DFT results

Calculations on a neutral Pt vacancy in Pt3Cu5 [R-3m] (32-atom cell) with GGA-PBEsol yield a mean density of states in a window of roughly ±0.4 eV centred on E_F of 0.544 states/eV per atom.

Calculations on Bi(Se) in FSeY [P63/mmc] (1-in-18 replacement) with optB88-vdW yield a theoretical largest energy gap near the Fermi level of 1.039 eV and a theoretical HOMO-LUMO energy gap ΔE_HL of 0.000 eV.

Calculations on the Ti-Co-Sn compound TiCoSn [P63/mmc] with r²SCAN+rVV10 yield a formation enthalpy of -0.26 eV/atom.

With PET-MAD-S 1.6 (machine-learned potential), we obtain for the potassium lithium fluoride KLi2F3 [I4/mmm] (remark: doubtful: the cell is unstable against strain in DFT) an elastic stiffness c11 of 66.92 GPa, an elastic stiffness c12 of 98.14 GPa, an elastic stiffness c13 of 12.10 GPa, an elastic stiffness c33 of 95.51 GPa and an elastic stiffness c44 of 19.57 GPa.

Calculations on a (110)-oriented surface of Ca-Mg-La compound CaMgLa2 [P4/mmm] (14.1-Å-thick slab) with LDA yield a work function of 3.05 eV.

Calculations on the Y-Au-Zn-Ga compound Y3AuZn2Ga3 [P-62m] with GGA-PBEsol yield a formation enthalpy of -0.63 eV/atom.

With r²SCAN, we obtain for neutral Va(Sn) (12-fold site) in Zr-V-Sn compound ZrV6Sn4 [C2/m] (supercell size: 33 atoms) a mean density of states in a window of roughly ±0.4 eV centred on E_F of 0.665 states/eV per atom.

Calculations on a (001)-oriented surface of GeO4Ra2 [I4/mmm] (13.3-Å-thick slab) with HSE yield a CBM depth below vacuum of 0.68 eV.

Calculations on Nb substituting for Ta in HfTaFe4 [F-43m] (12.5% Nb) with r²SCAN yield a unit-cell parameter a of 6.941 Å, an average nearest-neighbor distance at the 16-coordinate dopant site of 2.914 Å and a volume change per atom of 0.106 %.

Calculations on neutral Ga(Mo) in Hf-Mo-Ga compound HfMoGa6 [P4/mmm] (supercell size: 32 atoms) with v2-sregTM yield a mean density of states in a window of roughly ±0.4 eV centred on E_F of 0.343 states/eV per atom.

With r²SCAN, we obtain for the (110) surface of BaPdO3 [C2/m] (9.7 Å film) an IP of 3.98 eV.

With r²SCAN, we obtain for a (11-20)-oriented surface of BiPSc2 [R-3m] (5.7-Å-thick slab) a work function of 4.24 eV.

With GAM, we obtain for neutral Vac(S) (next to 2 Sn and 1 Ti) in hafnium titanium tin sulfide HfTi2SnS8 [P2/m] (24-atom supercell, elemental reference states) (remark: doubtful: it includes the strain energy of another functional's geometry) an energy of formation of 0.61 eV.

With r²SCAN, we obtain for a (100)-oriented surface of BrIPb [Pnma] (8.7-Å-thick slab) a mean NN distance of 2.959 Å, a slab thickness between the outermost nuclei of 7.454 Å and a minimum atomic pair distance r_min of 2.769 Å.

With r²SCAN, we obtain for a (11-20)-oriented surface of magnesium lutetium titanium oxide MgLu2TiO6 [R-3] (5.4-Å-thick slab) an IP of 6.44 eV.

With r²SCAN, we obtain for a (100)-oriented surface of Ba2I2MgS2 [I4/mmm] (5.0-Å-thick slab) a surface energy γ of 0.37 J/m².

With GGA-PBEsol, we obtain for a (11-20)-oriented surface of tantalum germanide Ta10Ge7 [P-31m] (7.7-Å-thick slab) a surface energy γ of 2.27 J/m².

Calculations on the Mn-Co-Ni-Pd compound Mn8Co10NiPd [I4/mmm] with GGA-PBEsol yield a mean density of states in a window of roughly ±0.4 eV centred on E_F of 1.136 states/eV per atom, a spin polarization near E_F of 26.26 %, a highest spin moment of any atom of 2.704 Bohr magnetons and an enthalpy of mixing ΔH_mix from the P4/mmm end members Mn4Co5Ni and Mn4Co5Pd of 8.341 meV/atom.

With r²SCAN, we obtain for CoAl6Ge2 [P31m] a unit-cell parameter a of 6.612 Å and a unit-cell edge length c of 3.744 Å.

Calculations on Ba2CoN2 [C2/m] with GGA-PBEsol yield a volume per atom of 19.4 A^3/atom.

With HSE, we obtain for a (101) slab of W-Rh-Al compound WRh3Al2 (approximately 11 Å in thickness, {301}-oriented in the parent tetragonal frame, cobalt in place of the outermost aluminum) a mean density of states in a window of roughly ±0.2 eV centred on E_F of 0.317 states/eV per atom, a spin polarization near E_F of 6.07 % and a highest spin moment of any atom of 2.558 Bohr magnetons.

With HSE, we obtain for AsGa4NP2 [P3m1] a mean density of states in a window of roughly ±0.4 eV centred on E_F of 0.037 states/eV per atom.

With PET-OMat-S (machine-learned potential), we obtain for the Ba-Ag-Al compound BaAg2Al2 [P4/nmm] (remark: without LO-TO splitting) a highest Γ-point phonon frequency of 234 cm⁻¹.

Calculations on the Mn-Fe-Co-Ni compound Mn3Fe4Co2Ni [Pmmm] with GGA-PBEsol (remark: doubtful) yield a volume per atom of 10.4 A^3/atom.